First-principles data

Pt2CuAs (space group Fm-3m); SCAN; V/N 14.3 Å^3/atom
MnFe2Al3 (space group Cmmm); PBEsol+DMFT; long-time d-shell moment in the paramagnet (maximum over sites) 2.653 μ_B; maximum instantaneous local moment of a d shell 3.031 μ_B
HgGe2ZnTe4 (space group C2/m); r2SCAN+rVV10 (remark: doubtful: it includes the strain energy of another functional's geometry); formation enthalpy -0.08 eV/atom
VPd3 (space group Pm-3m), +2.4% biaxial strain in the (111) plane; PBEsol+DMFT (remark: not the ground state); calculated band gap E_g 0.00 eV